formula, symmetry, theory, resistivity times mean free path along worst axis [×10⁻¹⁶ Ω m²]
La2TiRh4As3 (lanthanum titanium rhodium arsenide), P-4m2, r²SCAN, 34.7
RuPdZnGa, Pmmm, r²SCAN, 18.9
Sr2Rh2Ir intermetallic, Immm, r²SCAN, 224
ZrNbCo2, P21/m, r²SCAN, 19.0
ZrCu4 intermetallic, I4/m, r²SCAN, 18.4
SrMg2ZnSi, I4mm, r²SCAN, 24.5
Ti4AsPN2, P-6m2, r²SCAN, 28.7
Sr2Ca3Ga5Si5 (strontium calcium gallium silicide), P-6m2, r²SCAN, 39.7